tetragonal Ga2Se3 (space group I41md, no. 109), neutral antisite selenium on the gallium sublattice, simulation box of 40 atoms / r2SCAN+rVV10 (remark: doubtful) / calculated largest E_g near the Fermi energy: 0.992 eV [measured: undoped Ga2Se3 (phase not stated): band gap 1.9 eV]